Computed values

[DFT-PBEsol] PdNi3 [Cmmm]: density of states within about 0.2 eV of the Fermi energy = 1.631 states/eV per atom, Fermi-surface average of vF = 2.426 10⁵ m/s, spin polarisation near the Fermi level = -78.96 %, maximum site-projected spin moment = 0.734 Bohr magnetons, Drude plasma energy ħω_p averaged over directions = 6.796 eV, orientation-averaged ρλ product = 4.473 10⁻¹⁶ Ω m²
[PET-OMat-S (machine-learned potential)] Mn3SnC [Pm-3m], -2% biaxial strain in the (001) plane: energy relative to the unstrained structure = 10.33 meV per atom, half-trace of the in-plane stress tensor (compression negative) = -7.550 GPa
[DFT-r2SCAN] HfMo2N3 [P-6m2], ε_biax = +1.2% in the (0001) plane: cell parameter a = 2.968 angstrom, unit-cell edge length c = 16.96 angstrom, ρ_calc = 10.58 g/cm3, average nearest-neighbor distance ⟨dNN⟩ = 2.216 angstrom, shortest N–neighbor distance in the first coordination shell = 2.202 angstrom, maximum first-shell bond length around nitrogen = 2.256 angstrom
[DFT (LDA)] cubic Laves phase ZrZn2: density of states within about 0.2 eV of the Fermi energy = 1.230 states/eV per atom